Calculated properties

Within HISS, a Si dangling bond (backed by three C) with added Br near the interface of nitrided SiO2 on the polar faces of 4H-SiC (0.7 Å into 4H-SiC from interface 1, Si face (0001) of 4H-SiC against nitrided SiO₂) (remark: one site in one model; the site was built around H, so may be tight; a lower structure may be missing; its depth differs with its charge; not checked against measurements) is found to have an Eb(Br) at constant q = 0 (vs. free Br atom, Eb > 0 means bound) of 3.31 eV, an energy required to remove the bound Br as a free atom when the Fermi level lies at the 4H-SiC valence band maximum (VBM) of 1.50 eV, an energy cost of removing the bound Br as a free atom with EF at mid-gap of 4H-SiC of 3.31 eV and a binding energy with respect to free atomic bromine for a Fermi level at the 4H-SiC conduction-band edge (positive means favourable) of 2.95 eV.

Within HSE, a defect pair of a manganese-for-gallium substitution and a phosphorus-for-nitrogen substitution in wurtzite GaN (ground-state configuration in each charge state) (remark: not checked against measurements) is found to have a minimum eigenvalue of the elastic dipole tensor P(q = +1), electron chemical potential at the VBM (positive for a defect that expands the host) of 9.7 eV, a middle of the three eigenvalues of the elastic dipole P, charge state q = +1, Fermi level pinned at the VBM, P > 0 for expansion of 15.4 eV and a largest principal elastic dipole component, q = +1, Fermi level referenced to and set at the VBM (positive sign for lattice dilation) of 22.3 eV.

An O atom (bonded to 1 In and 2 Ga; 3.08 Å from the defect) at an O vacancy holding two H (charge 0; as two H on metals; the missing O was bonded to 1 In and 2 Ga; nearest metals In at 1.9 Å, Ga at 2.0 Å, Ga at 2.5 Å, Ga at 3.2 Å and Ga at 3.6 Å) in amorphous In-Ga-Zn oxide (In:Ga:Zn = 2:3:1) was studied in LAK on r²SCAN geometries (remark: such values missed their lab check; a learned potential made the glass; includes a lasting rearrangement of the glass), where its ¹⁷O quadrupole coupling constant (C_Q) equals 4.06 MHz.

Within r²SCAN, interstitial Fe in amorphous HfO₂ (most stable site in each amorphous cell, cell-averaged) (remark: not checked against measurements; a learned potential made the glass) is found to have a charge-state transition level (3+/2+) referenced to the VBM of 1.59 eV and a charge-state transition level (2+/+) referenced to the VBM of 2.93 eV.

A defect pair of a sulfur-for-oxygen substitution and a sodium interstitial defect in α-quartz SiO₂ (ground-state configuration in each charge state) was studied in r²SCAN (remark: the supercell may bias an open shell's anisotropy; not checked against measurements), where its lowest eigenvalue of the elastic dipole tensor in charge state 0 (positive for lattice expansion) equals 4.3 eV, its second-largest principal component of the elastic dipole tensor for charge state 0 (positive if the defect expands the lattice) equals 10.4 eV and its largest eigenvalue of the defect force-dipole tensor at charge 0 (positive when the defect expands the lattice) equals 14.9 eV.

Within DD-RSH-CAM, a carbon interstitial defect in ordered Ga₀.₇₅Al₀.₂₅P in P4̄3m, no. 215 (ordered alloy) (remark: a lower state may be missing; this method missed its lab check) is found to have a charge-state transition level (2+/+) referenced to the VBM of 0.32 eV, a charge-state transition level (2+/+) under the CBM of 2.06 eV, a charge-state transition level (+/0) referenced to the VBM of 0.86 eV, a charge-state transition level (+/0) under the CBM of 1.52 eV, a charge-state transition level (0/-) referenced to the VBM of 1.51 eV and a charge-state transition level (0/-) under the CBM of 0.87 eV.

Within HSE, an O vacancy with added 2 F near the interface of La-doped HfO2/SiO2 on Si(001) (0.2 Å into a-HfO₂ from interface 2 (first SiO₂-HfO₂ interface)) (remark: one site in one model; includes a wider rearrangement of the stack; a lower structure may be missing; not checked against measurements) is found to have a binding energy (positive if bound) relative to 2 separate atoms of interstitial F 4.0 Å into the amorphous HfO2 (Fermi level at the VBM of Si) of 1.38 eV, a binding energy (positive if bound) relative to 2 separate atoms of interstitial F 4.0 Å into the amorphous HfO2 (Fermi level at mid-gap of Si) of 1.38 eV and a binding energy (positive if bound) relative to 2 separate atoms of interstitial F 4.0 Å into the amorphous HfO2 (Fermi level at the CBM of Si) of 1.38 eV.

A molybdenum-for-indium substitution in cubic In₂O₃ (charge +2, spin 1/2, on the In site with 6 O at a mean 2.19 Å, about C2 symmetry, nucleus: O with 1 Mo at 1.93 Å and 3 In at 2.29 to 2.36 Å, 1.93 Å from the atom with the most spin, mean of 2 alike) was studied in r²SCAN on HSE06 geometries, where its eQV_zz/h at the ¹⁷O nucleus equals 2.50 MHz and its Voronoi atomic spin population ρ equals 0.050 electrons.

A Zn atom (bonded to 4 O; 2.70 Å from the defect) at interstitial H (charge -1; as a hydroxyl; nearest metals Ga at 2.5 Å, Zn at 2.7 Å, In at 2.7 Å, Ga at 3.0 Å and In at 3.0 Å) in amorphous In-Ga-Zn oxide (In:Ga:Zn = 1:4:1) was studied in r²SCAN (remark: not checked against measurements; a learned potential made the glass; it may ionize in a larger cell; metals trap two of the electrons, and in HSE06 such forms are almost never as stable as charge +1; includes a lasting rearrangement of the glass; without the cell's charged background, about 0.2 eV higher per unit of positive charge; with the core hole its sign may differ), where its initial-state chemical shift of the Zn 1s binding energy from its mean in the defect-free film equals -0.01 eV and its change in the atom's initial-state Zn 1s binding energy on introducing the defect equals -0.09 eV.

Within transition-state theory on RPBE with r²SCAN+rVV10's prefactor, one Al adatom at the A step of Os(0001), the step with a square microfacet (remark: the same calculation in r2SCAN+rVV10 missed its lab check on barriers) is found to have a hop frequency per pathway on the terrace at 25 °C of 3.9e+09 s⁻¹, a hop frequency per pathway on the terrace at 100 °C of 1.6e+10 s⁻¹, a hop frequency per pathway on the terrace at 250 °C of 7.7e+10 s⁻¹ and a hop frequency per pathway on the terrace at 400 °C of 1.9e+11 s⁻¹.

An O atom (bonded to 3 In and 1 Ga; 3.87 Å from the defect) at an O vacancy holding one H (charge +1; as H on metal; the missing O was bonded to 1 In and 2 Zn; nearest metals Zn at 1.9 Å, Zn at 2.0 Å, In at 2.1 Å, In at 3.3 Å and Ga at 3.4 Å) in non-crystalline In–Ga–Zn oxide with [In]:[Ga]:[Zn] = 3:1:2 was studied in r²SCAN (remark: not checked against measurements; a learned potential made the glass; without the cell's charged background, about 0.2 eV higher per unit of positive charge; with the core hole its sign may differ), where its initial-state chemical shift of the O 1s binding energy from its mean in the defect-free film equals 0.05 eV and its change in the atom's initial-state O 1s binding energy on introducing the defect equals 0.09 eV.

ScBr₃ + SiCl₄ → ScBr₂Cl + SiBrCl₃ (gas-phase ligand exchange) was studied in ωB97X-D3(BJ), where its ΔS of reaction at 1 bar and 298 K equals 22.9 J/(mol K) and its zero-point energy correction to the reaction enthalpy equals -0.5 kJ/mol.

Within DD-PBE0, N on O's site in amorphous In-Zn oxide (In:Zn = 5:1) (at an O site originally bonded to In at 2.04 Å, In at 2.07 Å, In at 2.11 Å) (remark: a learned potential made the glass; not checked against measurements, and a related check on crystals missed; a single hole may be bound too weakly; one site in one model; includes a lasting rearrangement of the glass) is found to have an effective Hubbard correlation energy U of the defect of 0.01 eV.

Within BEEF-vdW on rescaled rev-vdW-DF2 geometries, atomic F on the Si-terminated C49-TiSi2(021) surface (axes a < c < b, 1.2 F atoms/nm², most stable site) (remark: the same calculation in rev-vdW-DF2 missed its lab check on pure metals; the real surface would probably be partly covered by its own adatoms) is found to have an E_ads of F vs. HF(g) − ½ H₂(g), negative if exothermic of -1.24 eV.

Within LC-ωPBE-D3(BJ)/SMD//B3LYP-D4, the aqueous Si-Si bond oxidation reaction Si(SiH₃)(OH)₂-SiH₃ + H₂O₂ (cluster model of silicon) (4 extra explicit H2O, [etchant] = 1 M, multistep oxidation pathway) (remark: this method missed its lab check) is found to have a Gibbs free energy of the reactant complex relative to the separated reactants at 25 °C of 16.7 kJ/mol, a Gibbs free energy of the intermediate (adduct) relative to the separated reactants at 25 °C of 76.5 kJ/mol, a relative Gibbs energy of TS2 at 25 °C (forming Si-O, breaking Si-Si and O-O, transferring H, separated reactants = 0) of 108.8 kJ/mol and a relative Gibbs energy of the post-reaction complex (25 °C, separated reactants as zero) of -526.2 kJ/mol.

A defect pair of a calcium-for-aluminum substitution and a calcium-for-aluminum substitution in w-AlN (charge +1, spin 3/2, about C1 symmetry, nucleus: Al with 4 N at 1.85 to 1.90 Å, 3.54 Å from the atom with the most spin) was studied in DD-PBE0 on HSE06 geometries (remark: the ground state is unsure; the sign means little, as η is near 1), where its ²⁷Al nuclear quadrupole coupling constant (NQCC) equals 6.41 MHz.

An H atom (neighbours In at 1.74 Å (which has 4 O); nearest O at 2.71 and 2.75 Å) at an O vacancy with one H 2.5 Å away (charge -1; as H on metal; the missing O was bonded to 3 In and 1 Ga; the metals nearest to the vacant site are Ga at 1.6 Å, In at 2.1 Å, In at 2.2 Å, In at 2.4 Å and In at 3.6 Å) in non-crystalline In–Ga–Zn oxide with [In]:[Ga]:[Zn] = 10:1:1 was studied in LAK on r²SCAN geometries (remark: such values missed their lab check, which had only other elements; a learned potential made the glass; the structure isn't a minimum in HSE06; metals trap two of the electrons, and in HSE06 such forms are almost never as stable as charge +1), where its ²H quadrupole coupling constant C_Q equals 0.059 MHz and its asymmetry parameter of the nuclear quadrupole interaction equals 0.02.

Within r²SCAN+rVV10, the ligand transfer Cl* + Hacnac → acnac* + HCl (acnac = 4-iminopent-2-en-2-olate), which hands acnac to a top Mg atom (originally bonded to 5 Cl) on MgCl₂(101̄4) (in-plane supercell area: 1.56 nm2) (remark: this method missed its lab check on barriers; the product has a lower form) is found to have an Ea,overall (largest rise from any state to a later one, incl. desorption) of 2.10 eV.

A C atom (in C14H18Ru; bonded to 3 H and C; one of 2 alike) of reacted Ru(EtCp)2 (rearranged) on bare Ru(0001) (coverage 0.99 per nm²) was studied in r²SCAN ΔSCF on r²SCAN+rVV10 geometries (remark: not checked against measurements; other products may be lower; the hole is probably overscreened in this small cell; a charge-transfer final state, so the main line may lie higher), where its core-level C 1s binding-energy shift (relative to C bonded to 3 H and C in gaseous Ru(EtCp)2, after adding the adsorbate-free surface's work function) equals 0.17 eV and its final-state (screening) part of the C 1s shift (relative to C bonded to 3 H and C in gaseous Ru(EtCp)2, after adding the adsorbate-free surface's work function) equals -1.31 eV.

Within rev-vdW-DF2, the reaction Cu(hfac)(cod)* → Cu(CF3C(O)CC(CF3)O)(cod)* + H* on Al/Cu-terminated η2-CuAl(001) (axes b < c < a) (cod: 1,5-cyclooctadiene, hfac: hexafluoroacetylacetonate) (remark: this method missed its lab check; it probably has a faster way to split) is found to have a saddle-point energy with respect to the gaseous reactant of -0.84 eV.

Within rev-vdW-DF2, the conversion of one adsorbed N₂H₄ to 2 adsorbed NH₂ species on the molybdenum (110) surface precovered by PF₃ at an areal density of 3.6 per nm² (periodic surface cell of 1.12 square nanometres) is found to have a N···N distance in the TS, breaking bond of 1.85 Å, an abs(ν_imag) at the TS, rigid slab of 538 1/cm, a net charge on the adsorbate at the saddle point (Bader partitioning) of -0.11 e and a zero-point vibrational energy correction to the forward reaction barrier of -0.12 eV.

Within RPBE//r²SCAN+rVV10, the etch step (*Si)(*SiH)2Si• + SF4(g) → (*Si)(*SiH)2SiF + SF3(g) (the dangling bond taking F from SF4) on H/Si(110) at a coverage of one H on every top-layer Si atom (lateral cell size: 1.25 nm²) (remark: not checked against measurements) is found to have an adsorption energy E_ads before reaction (negative = exothermic) of 0.24 eV and a ΔE (separated reactants → adsorbed products) of -1.66 eV.

INT1 for aqueous H₃PO₄/H₃O⁺ cleavage of the Si-N bond in Si(NHSiH₃)(OH)₂-NHSiH₃, a silicon nitride cluster model (3 further explicit waters, etchant at 1 mol/L, its parts already together, associative path; at this point: adduct) was studied in ωB97M-V/SMD//B3LYP-D4, where its WBI of the Si–N bond to the leaving group equals 0.72, its IAO atomic charge at the Si centre equals 1.80 e and its IAO charge on the leaving N equals -1.17 e.

An H atom (neighbours Ga at 1.53 Å (which has 4 O); nearest O at 2.72 and 2.86 Å) at an O vacancy holding two H (charge 0; as two H on metals; the missing O was bonded to 2 In and 1 Ga; nearest metals Ga at 1.9 Å, Ga at 2.7 Å, In at 2.9 Å, Ga at 3.2 Å and In at 3.3 Å) in amorphous In-Ga-O with In:Ga = 1:2 was studied in LAK on r²SCAN geometries (remark: such values missed their lab check, which had only other elements; a learned potential made the glass), where its ²H quadrupole coupling constant C_Q equals 0.083 MHz and its asymmetry parameter of the nuclear quadrupole interaction equals 0.03.

Within DD-PBE0 on HSE06 geometries, a defect pair of a niobium-for-zirconium substitution and a silicon-for-zirconium substitution in monoclinic ZrO₂ (charge 0, spin 1/2, about C1 symmetry, nucleus: O with 1 Si at 1.68 Å, 2 Zr at 2.36 to 2.82 Å and 1 Nb at 2.51 Å, 2.51 Å from the atom with the most spin) is found to have an isotropic ¹⁷O hyperfine constant A_iso of -2.92 MHz, a ¹⁷O dipolar hyperfine coupling T (A∥ = a_iso + 2T) of -1.51 MHz, an eQV_zz/h at the ¹⁷O nucleus of -5.21 MHz and a Voronoi atomic spin population ρ of 0.014 electrons.

the gas-phase proton-transfer reaction CrO₂Cl₂ + CH₃OH → CrO₂(CH₃O)Cl + HCl was studied in PBE0-D3(BJ)//ωB97X-D3(BJ) (remark: the same calculation in ωB97M-V missed its lab check on transition metals' reaction enthalpies), where its heat of reaction ΔH at 298 K equals -5.5 kJ/mol.

Within ωB97X-D3(BJ), the gas-phase protolysis ScCp2Cl + HCl → ScCpCl2 + CpH is found to have an entropy of activation at 298 K and 1 bar (singlet pathway, from separated reactants) of -157.9 J/(mol K) and a ZPE correction to the singlet barrier height measured from the isolated reactants of -0.5 kJ/mol.

A C atom (bonded to 3 H and Al, and to Hf of the surface) of intact adsorbed AlHMe2 on hydroxylated m-HfO₂(1̄11) slab with 2.3 singly coordinated and 2.3 bridge-bonded OH groups per nm² of surface (adsorption density 0.76 nm⁻²) was studied in r²SCAN+rVV10 (remark: a bond of the surface opens), where its minimum C–H bond length equals 1.09 Å, its largest bonded C–H distance equals 1.10 Å, its d(C–Al) equals 2.06 Å, its length of the C-Hf bond to the substrate equals 2.60 Å and its height h above the top non-H atom of the adsorbate-free slab equals 0.8 Å.

An O atom (bonded to 1 Ga and 2 Zn; 3.07 Å from the defect) at interstitial H (charge -1; as a hydroxyl; nearest metals Zn at 2.2 Å, Zn at 2.4 Å, Zn at 2.4 Å, Zn at 2.4 Å and Zn at 2.7 Å) in amorphous Ga-Zn-O with Ga:Zn = 1:2 was studied in LAK on r²SCAN geometries (remark: such values missed their lab check; a learned potential made the glass; metals trap two of the electrons, and in HSE06 such forms are almost never as stable as charge +1; includes a lasting rearrangement of the glass), where its ¹⁷O quadrupole coupling constant (C_Q) equals 4.02 MHz.

Within finite-field PBEsol, those unreacted O-H bonds that were held in place (3 per cell) around the step O-H* + Hf(NMe2)4 → O-Hf(NMe2)3* + HNMe2 on hydroxylated MgO(111), bridging OH density 13.1/nm² (slab model with a cell area of 0.9 nm²) (remark: not checked against measurements; the product may have lower forms; each bond is taken as a local mode) is found to have a total IR intensity of their stretching modes after the reaction step (electric field normal to the surface) of 24 km/mol.

A cobalt-for-boron substitution in BN in F4̄3m, no. 216 (charge +1, spin 1/2, about Cs symmetry, nucleus: N with 4 B at 1.54 to 1.57 Å, 3.97 Å from the atom with the most spin) was studied in r²SCAN on HSE06 geometries (remark: in a test radical the isotropic part was over 25% off the all-electron value), where its isotropic ¹⁴N hfcc equals 5.17 MHz and its ¹⁴N anisotropic hyperfine constant b (A∥ = a + 2b) equals 1.12 MHz.

Brittle cleavage parallel to the (011̄2) crystallographic plane of SiC in P6₃mc, no. 186 (4H polytype, a corrugated cut whose sides interlock by 0.10 Å, with C outermost on one side and Si on the other) was studied in r²SCAN, where its unrelaxed E_sep (opening δ = 1.05 Å) equals 5.931 J/m2, its unrelaxed E_sep (opening δ = 1.4 Å) equals 7.411 J/m2, its unrelaxed E_sep (opening δ = 1.9 Å) equals 8.357 J/m2, its unrelaxed E_sep (opening δ = 2.6 Å) equals 8.772 J/m2 and its unrelaxed E_sep (opening δ = 3.6 Å) equals 8.910 J/m2.